{"formula": "dehydrated a-SiO2 surface carrying free OH groups (1.4 per nm²) alongside strained, exposed Si atoms", "case": "Cl atom (bonded to Si of the surface) of reacted BCl3 (split into BCl2 (on O) and Cl (on Si)), at a coverage of 0.69/nm²", "xc": "HSE06 ΔSCF on r2SCAN+rVV10 geometries", "remark": "its lab check passed, but had no case like this; one small patch, and a learned potential made the glass; the surface is metastable, as it has a lower form; other products may be lower", "core-level Cl 2p3/2 binding energy (from the vacuum level of the adsorbate-free surface, calibrated to one measured line) [eV]": 206.04}
{"formula": "gas-phase DEA reaction AlCl2Br + e⁻ → AlClBr⁻ + Cl", "xc": "ωB97M-V//ωB97X-D3(BJ)", "remark": "not checked against measurements", "thermochemical threshold energy at 0 K [eV]": 2.46}